Calculated properties

amorphous Ga-Zn oxide (Ga:Zn = 1:1), Zn atom (bonded to 4 O; 2.22 Å from the defect) at interstitial H (charge -1; as a hydroxyl; nearest metals Zn at 2.2 Å, Zn at 2.4 Å, Ga at 2.5 Å, Ga at 3.0 Å and Ga at 3.0 Å); HSE06 on r²SCAN geometries (remark: such values missed their lab check; a learned potential made the glass; metals trap two of the electrons; includes a lasting rearrangement of the glass); quadrupole coupling C_Q of ⁶⁷Zn 38.7 MHz
antipolar Pbca phase of Hf0.5Zr0.5O2 with Ge and Ce substituted on 3.12% and 3.12% of the cation sites, respectively, zero pressure, one Hf15Zr15GeCeO64 SQS; r2SCAN (remark: not checked against measurements); energy relative to the polar Pca21 phase 6.2 meV per formula unit